When B2 TbZn(110) deposited on cubic FeCo(110) is calculated with r²SCAN+rVV10, the work of separation is 3.34 J/m², the shortest distance across is 2.49 Å and the contact potential is -1.28 eV.

We ran r²SCAN+rVV10 on D88 Ti₅Si₃(10-10) deposited on NaCl-type ThSe(100) and found that its work of separation is 2.48 J/m², its shortest distance across is 2.48 Å and its contact potential is 0.94 eV.

When hexagonal LaBr₃(10-10) deposited on orthorhombic GeSe(100) is calculated with r²SCAN+rVV10, the work of separation is 0.18 J/m², the shortest distance across is 3.24 Å and the interface dipole is -0.12 eV.

We ran r²SCAN+rVV10 on rhombohedral LiPb(11-20) deposited on chalcopyrite AgAlTe₂(110) (remark: this method failed a lab check: work of separation) and found that its work of separation is 0.58 J/m².

When Im-3m Fe(110) on Pm-3m FeCo(110) is calculated with r²SCAN+rVV10, the work of separation is 6.00 J/m², the shortest distance across is 2.45 Å and the contact potential is 0.05 eV.

When zinc-blende AgI(110) deposited on cubic SiGe(110) is calculated with r²SCAN+rVV10, the work of separation is 0.83 J/m², the shortest distance across is 2.47 Å and the interface dipole is 0.26 eV.

When monoclinic SrSiO₃(10-1) deposited on cubic Tl₂PtCl₆(100) is calculated with r²SCAN+rVV10, the work of separation is 0.51 J/m², the shortest distance across is 2.51 Å and the interface dipole is 0.24 eV.

When R-3 MgPSe3(0001) on C2/c Nb2O5(100) is calculated with r²SCAN+rVV10, the work of separation is 0.28 J/m², the shortest distance across is 3.01 Å and the interface dipole is -0.13 eV.